| crystal | symmetry | method | result |
|---|---|---|---|
| orthorhombic Ti-Ag-In compound Ti4AgIn | Cmmm | phonons alone in r2SCAN, at 300 K | electron MFP at 300 K (r²SCAN, incl. SOC correction if any) 6.8 nm; intrinsic (phonon-limited) resistivity ρ at 300 K 35.05 μΩ cm |
| orthorhombic NbAs (niobium arsenide) | Pnma | phonons alone in r2SCAN, at 300 K | electron MFP at 300 K (r²SCAN, incl. SOC correction if any) 5.0 nm; r2SCAN electron-phonon resistivity at 300 K, SOC-corrected where applicable 56.23 μΩ cm |
| CoCu3Al6 | P3m1 | phonons alone in r2SCAN, at 300 K | electron MFP at 300 K (r²SCAN, incl. SOC correction if any) 29.5 nm; intrinsic (phonon-limited) resistivity ρ at 300 K 6.41 μΩ cm |
| Hf2AlC MAX phase | P63/mmc | the Boltzmann equation for a metal (on r2SCAN's electron-phonon coupling, with PBEsol's spin-orbit correction) | electron MFP at 300 K (r²SCAN, incl. SOC correction if any) 11.0 nm; r2SCAN electron-phonon resistivity at 300 K, SOC-corrected where applicable 16.49 μΩ cm; r2SCAN square-wire resistivity ρ (w = 8 nm, T = 300 K, any SOC correction included) 22.1 μΩ cm; Drude momentum relaxation time of electrons at 300 K in r2SCAN, with any spin-orbit coupling correction included 16.7 fs; maximum-to-minimum directional resistivity ratio 4.36; phonon-limited resistivity along the most conductive direction at 300 K 12.25 μΩ cm |
| tetragonal Sc-Mg-Os compound Sc2Mg3Os | P4/mmm | the Boltzmann equation for a metal (on r2SCAN's electron-phonon coupling, with PBEsol's spin-orbit correction) | electron MFP at 300 K (r²SCAN, incl. SOC correction if any) 16.5 nm; intrinsic (phonon-limited) resistivity ρ at 300 K 10.24 μΩ cm; r2SCAN square-wire resistivity ρ (w = 8 nm, T = 300 K, any SOC correction included) 19.8 μΩ cm; Drude momentum relaxation time of electrons at 300 K in r2SCAN, with any spin-orbit coupling correction included 21.2 fs; resistivity anisotropy ρ_max/ρ_min (r2SCAN, with any spin-orbit correction) 1.30; minimum over directions of the phonon-limited resistivity ρ at 300 K (r2SCAN, with SOC correction if any) 8.66 μΩ cm |
| orthorhombic Sc2SiSe | Cmcm | phonons alone in r2SCAN, at 300 K | electron MFP at 300 K (r²SCAN, incl. SOC correction if any) 6.9 nm; intrinsic (phonon-limited) resistivity ρ at 300 K 33.39 μΩ cm |